First-principles data

crystal  symmetry  case  theory  remark  substitution energy [eV]
hexagonal BaTiO3  P63/mmc, hexagonal  vanadium substitutional on titanium (site 1 of 2), substituted fraction x = 1/6  DFT-HSE06  doubtful: it includes the strain energy of another functional's geometry  2.13
Ga3P2As  P3m1  Ge substituting for Ga (site 4 of 6), 1 in 18  PET-OMat-S (machine-learned potential)  -  1.19
hexagonal CaYPd4Al2  P-6m2, hexagonal  tantalum substitutional on yttrium, substituted fraction x = 1/4  DFT-r2SCAN  -  2.54
monoclinic Ga6Te3SeS2  Cm, monoclinic  tin substitutional on gallium (site 4 of 6), substituted fraction x = 1/18  r²SCAN+SOC  doubtful: it includes the strain energy of another functional's geometry  1.46
triclinic Pt5S4Se3Te3  P1, triclinic  chlorine substitutional on sulfur (site 4 of 4), substituted fraction x = 1/8  HSE06+D3(BJ)  -  0.55
monoclinic La2YLuO6  P21/c, monoclinic  barium substitutional on lanthanum, substituted fraction x = 1/8  DFT-HSE06  -  4.60
Ti5In3  Cmmm  Sn substituting for In (next to 4 In and 8 Ti), 1 in 12  DFT-PBEsol  -  -0.25
monoclinic Sn2GeSi3N8  C2/m, monoclinic  aluminum substitutional on silicon (6-fold site), substituted fraction x = 1/6  SevenNet-0 (machine-learned potential)  -  -0.44